DFT results

4H-SiC (P63mc), Ta on C's site, 4H polytype, quasi-cubic (k) C site, charge +2, 1 unpaired electron, Ta relaxed off the site; HSE06 (remark: from a small supercell, whose images affect the defect strongly); on-site force constant of Ta (softest direction): 16.3 eV/Å²; on-site force constant of Ta (intermediate direction): 23.9 eV/Å²; on-site force constant of Ta (stiffest direction): 36.0 eV/Å²
zinc-blende GaSb (F-43m), Ta on the Ga site, uncharged, 2 unpaired e⁻; r2SCAN; on-site force constant of Ta (in any direction): 13.0 eV/Å²